We ran transition-state theory on rev-vdW-DF2//r2SCAN+rVV10 on the reaction C11H19O2* + H2O → Hthd + OH* at a full inhibitor layer of 2,2,6,6-tetramethyl-3,5-heptanedione (enol) (bound by Hthd + OH* → C11H19O2* + H2O; 1.7 per nm²) on amorphous HfO<sub>2</sub> with 6.7 OH/nm² (1.19 nm² supercell, gas pressure 10 Pa) (remark: r2SCAN+rVV10 missed its lab check on layers' densities and losses; crowded by its periodic images; one patch of a glass that a learned potential made) and found that its common logarithm of the net per-site reaction rate in s⁻¹ at 150 °C, competition from other reactions ignored is -10.0, its common logarithm of the net per-site reaction rate in s⁻¹ at 250 °C, competition from other reactions ignored is -7.9, its common logarithm of the net per-site reaction rate in s⁻¹ at 350 °C, competition from other reactions ignored is -6.5 and its common logarithm of the net per-site reaction rate in s⁻¹ at 450 °C, competition from other reactions ignored is -5.5.